r2SCAN+U predicts that CrTi3O8 in P-4m2 (remark: the magnetic order is undecided) has a magnetization M of 0.17 Bohr magnetons per atom.
DFT (r2SCAN) gives IrO3 in R-3c a magnetization M of 0.00 Bohr magnetons per atom.
DFT (r2SCAN) gives BaZn2(PO4)2 in P-3 a magnetization M of 0.00 Bohr magnetons per atom.
r2SCAN+U predicts that FePO4 in Pbca has a magnetization M of 0.00 Bohr magnetons per atom.
DFT (PBE) gives MgB2O4 in I-4 a magnetization M of 0.00 Bohr magnetons per atom.
DFT (PBE) gives Mn3GaAs in P4/nmm a magnetization M of 0.18 Bohr magnetons per atom.
r2SCANh predicts that NaCuSe in P4/nmm has a magnetization M of 0.00 Bohr magnetons per atom.
r2SCANh predicts that Cs2SnS3 in C2/m has a magnetization M of 0.00 Bohr magnetons per atom.
DFT (r2SCAN) gives LiOsIF5 in P-1 a magnetization M of 0.00 Bohr magnetons per atom.
DFT (r2SCAN) predicts that Ba2ZnTeO6 in Fm-3m has a magnetization M of 0.00 Bohr magnetons per atom.
r2SCAN+rVV10 predicts that RbNaMn2P2 in P4/nmm has a magnetization M of 0.00 Bohr magnetons per atom.
DFT (r2SCAN) gives CsCaAs in P4/nmm a magnetization M of 0.00 Bohr magnetons per atom.
DFT (r2SCAN) predicts that Ti5PdSb2 in P-4m2 has a magnetization M of 0.00 Bohr magnetons per atom.
DFT (PBE) gives Ti2Cu in I4/mcm a magnetization M of 0.00 Bohr magnetons per atom.
r2SCAN+U gives AgCoF5 in C2/m a magnetization M of 0.00 Bohr magnetons per atom.
DFT (r2SCAN) predicts that OsO2 in Pmn2_1 has a magnetization M of 0.00 Bohr magnetons per atom.